DFT results

Calculations on the (001) surface of Pd4S (P-421c) (ending in S over 2 Pd) with DFT-r2SCAN yield an electron work function of 5.28 eV.
With RPA+ on HSE06's orbitals, we obtain for Si interstitial migration in zinc-blende GaAs (2+ charge state) a migration energy for three-dimensional diffusion of 1.00 eV.
With DFT-r2SCAN, we obtain for a (0 0 1)-oriented surface of tetragonal Sc₂FeZnC (P4/mmm, #123) (outermost layer half a plane of FeZn, subsurface Sc₂C) a γ_surf of 2.02 J/m^2.
Calculations on Mo on V's site in sulvanite Cu3VS4 (P-43m) with DFT-HSE06 (remark: further charges may be stable) yield a transition level ε(+/0) measured from the VBM of 1.07 eV and a transition level ε(+/0) measured down from the CBM of 0.97 eV.